Simulation summary

At the PBEsol ΔSCF on r2SCAN+rVV10 geometries level, a C atom (bonded to 3 H and C; C-C 1.53 Å) of intact adsorbed Ru(EtCp)2 on Ir(111) (clean surface) (coverage 0.98 per nm²) (remark: its lab check passed, but had no case like this; partly dissociated, with a bond stretched by over 18%; at best metastable, as a reacted form is lower; the hole is probably overscreened in this small cell; a charge-transfer final state, so the main line may lie higher) shows a C 1s binding energy (referenced to the Fermi level, calibrated to one measured line) of 285.66 eV.